First-principles data

Within hybrid DFT (HSE06), the Zn<sub>Ga</sub><sup>0</sup> defect in Ir-Zn-Ga compound IrZnGa<sub>4</sub> in I4/mcm (24-atom simulation cell) is found to have a mean density of states in a window of roughly ±0.4 eV centred on E<sub>F</sub> of 0.346 states/eV per atom.
Within BEEF-vdW, the Al<sub>Sn</sub> defect (next to 1 Ag and 5 Sb) in silver tin antimonide AgSn<sub>5</sub>Sb<sub>4</sub> in Fmmm (on 1 of 15 sublattice sites) is found to have a mean density of states in a window of roughly ±0.4 eV centred on E<sub>F</sub> of 0.489 states/eV per atom.
Within vdW-DF2, the V<sub>Au</sub><sup>0</sup> defect in Au-Ag-Ga compound AuAg<sub>4</sub>Ga in Amm2 (36-atom simulation cell) is found to have a mean density of states in a window of roughly ±0.4 eV centred on E<sub>F</sub> of 0.280 states/eV per atom.
Within hybrid DFT (HSE06), the V<sub>Cu</sub><sup>0</sup> defect in Nb-Ni-Cu compound Nb<sub>6</sub>NiCu in I4/mmm (32-atom simulation cell) is found to have a mean density of states in a window of roughly ±0.4 eV centred on E<sub>F</sub> of 0.756 states/eV per atom.